crystal; symmetry; functional; result
BaGe5; Imma; DFT-r2SCAN; "optical dielectric constant (real part, 633 nm) 6.3; Im(ε) at 633 nm 24"
HfAu4Zn3; P4/mmm; DFT-r2SCAN; "imaginary dielectric function ε2 (interband only) at 3 eV 13; imaginary dielectric function ε2 (interband only) at 5 eV 6.7"
Sr2Ir(OH)8; P21/c; DFT-r2SCAN; "shear modulus G 30.7 GPa; Young's modulus of elasticity 78.8 GPa; ν 0.28; mass density 4.63 g/cm^3; B 59.9 GPa; universal anisotropy index A^U 0.08"
CaMg14ZnO16; P4/mmm; DFT-r2SCAN; "second-order elastic constant C11 300 GPa; second-order elastic constant C12 96.9 GPa; second-order elastic constant C13 94.2 GPa; second-order elastic constant C33 292 GPa; second-order elastic constant C44 140 GPa; second-order elastic constant C66 142 GPa"